Calculated properties

crystal & symmetry & functional & remark & result \\
\hline
FeAlGe & I4mm & RPA@PBEsol & doubtful: it includes the strain energy of another functional's geometry & formation energy -0.13 eV/atom \\
Ir2Ga2Sn & P-3m1 & PET-OMat-S (machine-learned potential) & - & shear modulus (Hill average) 36.93 GPa; Young's modulus (Hill average) 102.1 GPa; elastic constant C11 198.3 GPa; elastic constant C12 107.5 GPa; elastic constant C13 118.5 GPa; elastic constant C33 219.4 GPa \\